Q: What does ωB97M-V//PBE0-D3(BJ) give for the gas-phase reaction Se(iPr)2 → SeH(iPr) + propene (remark: not checked against measurements)?
A: The ΔH^‡(298 K), single step is 255.3 kJ/mol, the Gibbs free energy of activation at 298 K and 1 bar (one step) is 248 kJ/mol, the Gibbs free energy of activation at 500 K and 1 bar (one step) is 244 kJ/mol and the Gibbs free energy of activation at 700 K and 1 bar (one step) is 240 kJ/mol.

Task: estimate the r2SCAN-D4//PBE0-D3(BJ) result for the gas-phase reaction Bi(OEt)3 → Bi(OH)(OEt)2 + C2H4 (remark: not checked against measurements).
Answer: ΔH^‡(298 K), single step 231.5 kJ/mol

Task: estimate the PBE0-D3(BJ) result for the gas-phase reaction Rh(iPr-amd)3 + H2 → RhH(iPr-amd)2 + HiPr-amd (iPr-amd: N,N'-diisopropylacetamidinato) (remark: not checked against measurements; oxidative addition wasn't searched).
Answer: one-step enthalpic barrier at 298 K, measured from the isolated reactants 122.4 kJ/mol and activation entropy ΔS‡ at 298 K and 1 bar, elementary step, referenced to the isolated reactants -123 J/(mol K)

Task: estimate the ωB97M(2)//PBE0-D3(BJ) result for the gas-phase reaction SiHMe3 + H2O → SiMe3(OH) + H2 (remark: not checked against measurements; the barrier from the reactants' complex may be much higher).
Answer: one-step enthalpic barrier at 298 K, measured from the isolated reactants 160.3 kJ/mol

Task: estimate the ωB97M-V//ωB97X-D3(BJ) result for the gas-phase reaction Ru(EtCp)(dmpd) + Si(OH)(NH2)3 → Ru(OSi(NH2)3)(dmpd) + EtCpH (second reactant: a molecular model of a silanol on nitride; surface modeled: silicon nitride; EtCpH: 1-ethylcyclopentadiene, dmpd: 2,4-dimethylpentadienyl) (remark: not checked against measurements; the saddle lies below the separated products; another of the model's groups binds in the highest saddle, which may lie too low; part of the path wasn't followed, so the barrier may be higher).
Answer: enthalpy of activation at 298 K (singlet pathway, from separated reactants) 126.6 kJ/mol

Q: What does r2SCAN-D4//PBE0-D3(BJ) give for the gas-phase reaction BMe2(NHMe) → BHMe2 + HN=CH2 (remark: not checked against measurements; the saddle lies below the separated products)?
A: The ΔH^‡(298 K), single step is 248.0 kJ/mol.

Task: estimate the PBE0-D3(BJ)//ωB97X-D3(BJ) result for Si(CH3)3(N(CH3)2) + BH3 → SiH(CH3)2(N(CH3)2) + BH2CH3 (gas phase, ligand exchange) (remark: not checked against measurements).
Answer: enthalpy of activation at 298 K (singlet pathway, from separated reactants) 19.1 kJ/mol

Q: What does r2SCAN-D4//PBE0-D3(BJ) give for the gas-phase reaction TiCp2Cl2 + H2 → TiCp2HCl + HCl (remark: not checked against measurements)?
A: The one-step enthalpic barrier at 298 K, measured from the isolated reactants is 123.6 kJ/mol.

Task: estimate the CCSD(T)//PBE0-D3(BJ) result for the gas-phase reaction WF6 + SiH4 → WHF5 + SiH3F (remark: not checked against measurements).
Answer: one-step enthalpic barrier at 298 K, measured from the isolated reactants 117.9 kJ/mol

Task: estimate the r2SCAN-D4//PBE0-D3(BJ) result for the gas-phase reaction Mo(NEt2)4 → Mo(NHEt)(NEt2)3 + C2H4 (remark: not checked against measurements).
Answer: ΔH^‡(298 K), single step 260.1 kJ/mol

Task: estimate the ωB97M(2)//PBE0-D3(BJ) result for the gas-phase reaction Al(C2H5)2F → AlH(C2H5)F + C2H4 (remark: the same calculation in ωB97M-V missed its lab check on main-group barriers).
Answer: ΔH‡_298 (single step) 148.4 kJ/mol

Task: estimate the ωB97M-V//PBE0-D3(BJ) in PySCF result for the gas-phase reaction SiH3(NMe2) + NH3 → SiH2(NH2)(NMe2) + H2 (remark: not checked against measurements; the barrier from the reactants' complex may be much higher).
Answer: one-step enthalpic barrier at 298 K, measured from the isolated reactants 145.6 kJ/mol

Q: What does ωB97M-V//PBE0-D3(BJ) give for the gas-phase reaction BCl2(OEt) → BHCl2 + MeCHO (remark: not checked against measurements)?
A: The ΔH^‡(298 K), single step is 235.3 kJ/mol, the Gibbs free energy of activation at 298 K and 1 bar (one step) is 236 kJ/mol, the Gibbs free energy of activation at 500 K and 1 bar (one step) is 236 kJ/mol and the Gibbs free energy of activation at 700 K and 1 bar (one step) is 236 kJ/mol.

Q: What does ωB97M-V//PBE0-D3(BJ) give for the gas-phase reaction Ge(iBu)Cl3 → GeHCl3 + Me2C=CH2 (remark: not checked against measurements)?
A: The ΔH^‡(298 K), single step is 300.7 kJ/mol, the Gibbs free energy of activation at 298 K and 1 bar (one step) is 305 kJ/mol, the Gibbs free energy of activation at 500 K and 1 bar (one step) is 306 kJ/mol and the Gibbs free energy of activation at 700 K and 1 bar (one step) is 308 kJ/mol.

Q: What does ωB97M(2)//PBE0-D3(BJ) give for the gas-phase reaction B(OiPr)3 + H2S → B(OiPr)2(SH) + iPrOH (remark: not checked against measurements; the barrier from the reactants' complex may be much higher)?
A: The one-step enthalpic barrier at 298 K, measured from the isolated reactants is 117.6 kJ/mol.

Task: estimate the CCSD(T)//PBE0-D3(BJ) result for the gas-phase reaction InEt2(hmds) + HF → InEtF(hmds) + C2H6 (hmds: bis(trimethylsilyl)amido) (remark: not checked against measurements; the barrier from the reactants' complex may be much higher).
Answer: one-step enthalpic barrier at 298 K, measured from the isolated reactants 24.2 kJ/mol